Computed values

compound; case; method; remark; log10 of the uptake selectivity for Mo(110) over Si3N4 (ratio of rates) at 150 °C; log10 of the uptake selectivity for Mo(110) over Si3N4 (ratio of rates) at 250 °C; log10 of the uptake selectivity for Mo(110) over Si3N4 (ratio of rates) at 350 °C
bare Mo(110) versus amorphous Si3N4 with surface densities of 4.3 nm⁻² NH2 and 4.3 nm⁻² NH; "initial uptake of Mo(CO)6 after the inhibitor 2,2,6,6-tetramethyl-3,5-heptanedione (enol) (100 Pa; a full layer wherever it stays), under 10 Pa of precursor"; transition-state theory on r²SCAN+rVV10 (no better than guessing on published processes); "this method missed its lab check on sticking probabilities; first steps on ideal surfaces, not a film's selectivity; one patch of a glass that a learned potential made; the slab has a lower form; this approach missed its lab check on selectivity; uptake on Mo(110) is rough"; 10.8; 8.5; 6.9